Ti4Pd2Si3Ge (Amm2)
functional: DFT (LDA)
V/N: 14.4 A^3/atom

Mn3Y3S8 (R-3m, rhombohedral), neutral S_Mn (6-fold site), 28 atoms/cell
functional: DFT (PBEsol)
remark: not the ground state
mean outward displacement of first-shell atoms from the defect site: 0.000 Å
largest displacement magnitude among host-lattice atoms: 0.054 Å

Ag2RuSc3 (P4/mmm, tetragonal), (110) facet, 4.6 Å slab
functional: PET-OMAD-S (machine-learned potential)
specific surface energy: 1.33 J m-2

CuNiRu (P3m1, trigonal), neutral Vac_Ni, relative to the pure elements, supercell of 27 atoms
functional: r2SCAN+rVV10
energy of formation: 1.83 eV

Al2Ga4P3As3 (P-4m2, tetragonal)
functional: DFT (LDA)
remark: doubtful: it includes the strain energy of another functional's geometry
ΔH_f: -0.43 eV atom⁻¹

Ag3Cu (P4/mmm), (110) surface, 8.0 Å film
functional: SevenNet-l3i5 (machine-learned potential)
specific surface energy: 0.86 J m-2

SnTi4Te8 (I-4m2, tetragonal)
functional: PBEsol+DMFT
largest long-lived d-shell local moment in the paramagnetic state: 0.535 Bohr magnetons
maximum short-time (τ = 0) d-shell moment: 1.661 Bohr magnetons

PtCu3 (Pm-3m), Fe substituting for Pt, 25% Fe
functional: hybrid DFT (HSE06)
remark: doubtful: the run may have ended in a false, metastable or unconverged electronic or spin state
near-Fermi-level density of states (DOS, window half-width ≈ 0.4 eV): 0.238 states/eV per atom
spin polarisation of the electronic states near the Fermi level: -24.71 %
net spin magnetization integrated over the cell: 3.64 Bohr magnetons
largest on-site spin moment: 3.389 Bohr magnetons

CoIr2Ti4 (R-3m, rhombohedral), neutral Vac_Ti (7-fold site), 28 atoms/cell
functional: HSE03
near-Fermi-level density of states (DOS, window half-width ≈ 0.4 eV): 0.561 states/eV per atom
spin polarisation of the electronic states near the Fermi level: 15.15 %
largest on-site spin moment: 1.839 Bohr magnetons

GeSbTe3 (R3m, rhombohedral)
functional: r2SCAN+rVV10
lattice constant a: 4.097 Å
c lattice constant: 31.08 Å
crystallographic density D_x: 6.365 g/cm³
mean nearest-neighbor separation: 2.925 Å
mean layer spacing: 10.36 Å

Ga3RuY3Ge2 (P-62m, hexagonal), (10-10) facet, 17.9 Å slab
functional: DFT (PBEsol)
near-Fermi-level density of states (DOS, window half-width ≈ 0.2 eV): 0.486 states/eV per atom

inverse trirutile V2WO6, Ir_V, 1 out of 8
functional: r2SCAN+D3(BJ)-ATM
remark: doubtful: it includes the strain energy of another functional's geometry
substitution energy: 5.12 eV

V2TiN (P4/nmm, tetragonal), neutral antisite vanadium on the Ti sublattice, 32 atoms/cell
functional: HSEsol
near-Fermi-level density of states (DOS, window half-width ≈ 0.4 eV): 0.531 states/eV per atom

La2Ni3Zn5 (P-4m2)
functional: MS-PBEl
near-Fermi-level density of states (DOS, window half-width ≈ 0.4 eV): 0.663 states/eV per atom

BiLi2NaBr6 (R3, rhombohedral), neutral Vac_Br (site 2 of 2), relative to the pure elements, supercell of 40 atoms
functional: DFT (PBEsol)
energy of formation: 2.60 eV

NiK2Cl4 (I4/mmm, tetragonal), (100) facet, 11.8 Å slab
functional: r2SCAN+rVV10
ionization potential (IP): 5.97 eV

Co2ZnAl3 (P4/mmm), (101) surface, 8.2 Å film
functional: DFT (r2SCAN)
magnetic moment per atom: 0.26 μB/atom

PdBaSi3 (I4mm, tetragonal), Sn_Si (5-fold site), 1 out of 15
functional: HSE12s
near-Fermi-level density of states (DOS, window half-width ≈ 0.4 eV): 0.296 states/eV per atom

Cd3SnS4 (P4/mmm)
functional: r2SCAN-L
near-Fermi-level density of states (DOS, window half-width ≈ 0.4 eV): 0.101 states/eV per atom

FeRuZrSc (F-43m, cubic), (110) facet, 11.1 Å slab
functional: DFT (PBEsol)
mean nearest-neighbor separation: 2.667 Å
film thickness (nucleus to nucleus): 9.107 Å
minimum nearest-neighbour distance: 2.622 Å

ZnCo2Y3 (P4/mmm, tetragonal)
functional: PBEsol+DMFT
largest long-lived d-shell local moment in the paramagnetic state: 0.421 Bohr magnetons
maximum short-time (τ = 0) d-shell moment: 1.497 Bohr magnetons
quasiparticle mass enhancement factor m*/m_b: 1.703

barium hexafluoronickelate(IV) (BaNiF6) (R-3m, rhombohedral), (11-20) facet, 7.3 Å slab
functional: r2SCAN+rVV10
specific surface energy: 0.40 J m-2

Ga3Pd2RhMg3 (P-62m, hexagonal), In_Mg, 1 out of 9
functional: hybrid DFT (HSE06)
near-Fermi-level density of states (DOS, window half-width ≈ 0.4 eV): 0.319 states/eV per atom

Co4Pt5Cu (P4/mmm), Fe substituting for Co (site 2 of 2), 12.5% Fe
functional: DFT (r2SCAN)
lattice constant a: 2.698 Å
c lattice constant: 18.45 Å
mean dopant–neighbour distance over the 12 closest atoms: 2.671 Å
ΔV_atom/V_atom: 0.479 %